crystal & case & method & remark & result \\
\hline
gaseous c-C5F10 & name: decafluorocyclopentane & PBE0-D3(BJ)//ωB97X-D3(BJ) & not checked against measurements & VDE (anion) 1.90 eV \\
gaseous HONO & name: nitrous acid & B2GP-PLYP-D3(BJ)//ωB97X-D3(BJ) & not checked against measurements & VDE (anion) 0.89 eV \\
gaseous Fe(C4H6)(CO)2 & name: (butadiene)dicarbonyliron & PBE0-D3(BJ)//ωB97X-D3(BJ) & not checked against measurements & VDE (anion) 1.96 eV \\
gaseous BCl(OEt) & name: chloro(ethoxo)boron & r2SCAN-D4//ωB97X-D3(BJ) & not checked against measurements; an electronic state is unsure & anion VDE (anion is a weakly bound complex of fragments) 3.96 eV \\
gaseous MnH(CO)3 & name: tricarbonylhydridomanganese & r2SCAN-D4//ωB97X-D3(BJ) & not checked against measurements & VDE (anion) 2.29 eV \\
gaseous TaHF2 & name: difluorohydridotantalum & r2SCAN-D4//ωB97X-D3(BJ) & not checked against measurements & VDE (anion) 0.81 eV \\
gaseous Mo(CO)(PF3) & name: carbonyl(trifluorophosphine)molybdenum & r2SCAN-D4//ωB97X-D3(BJ) & not checked against measurements & VDE (anion) 1.78 eV \\
gaseous FeF(CO)2 & name: dicarbonylfluoroiron & CCSD(T)//ωB97X-D3(BJ) & not checked against measurements & VDE (anion) 2.41 eV \\
gaseous C6HF5 & name: pentafluorobenzene & r2SCAN-D4//ωB97X-D3(BJ) & not checked against measurements & VDE (anion) 1.44 eV \\
gaseous Ru(NH2)2 & name: diamidoruthenium & B2GP-PLYP-D3(BJ)//ωB97X-D3(BJ) & not checked against measurements; a structure keeps a stray imaginary mode & VDE (anion) 1.24 eV \\
gaseous PdF2 & name: palladium difluoride & CCSD(T)//ωB97X-D3(BJ) & not checked against measurements & VDE (anion) 3.97 eV \\
gaseous WCl(NH2) & name: amidochlorotungsten & B2GP-PLYP-D3(BJ)//ωB97X-D3(BJ) & not checked against measurements & VDE (anion) 1.34 eV \\